Simulation summary

hydroxylated monoclinic HfO2(-111), with 2.3 terminal OH and 2.3 bridging OH per nm², C atom (in C9H16HfN2; bonded to H, 2 C and Hf; one of 5 alike) of the adsorbed product of the step O-Hf(C5H5)(NMe2)2* + O → O-Hf(C5H5)(NMe2)(NMeCH2)* + OH (earlier: HfCp(NMe2)3 binds at O-H and loses NMe2 as HNMe2), coverage 0.76 per nm²; PBEsol ΔSCF on r2SCAN+rVV10 geometries (remark: its lab check passed, but had no case like this; the product may have lower forms); C 1s BE (vs. E_vac of the adsorbate-free surface, one-point calibration to experiment) 289.64 eV